Formula & Space group & Functional & Result \\
\hline
hexagonal rubidium nickel tribromide & P63/mmc & r2SCAN+U+rVV10 & m*_DOS (electrons) 11 m0; effective density of states in the conduction band at room temperature 9.2e+20 cm^-3; energy of the next same-spin conduction band above the lowest conduction band 0.00 eV; effective mass of a hole (m*h) 2.4 m0; mdh* 7.3 m0; NV (300 K) 4.9e+20 cm^-3 \\
orthorhombic antimony trioxide & P212121 & r²SCAN & m*_DOS (electrons) 0.81 m0; effective density of states in the conduction band at room temperature 1.8e+19 cm^-3; energy offset of the second conduction band from the first 0.22 eV; effective mass of a hole (m*h) 2.3 m0; mdh* 4.1 m0; NV (300 K) 2.1e+20 cm^-3 \\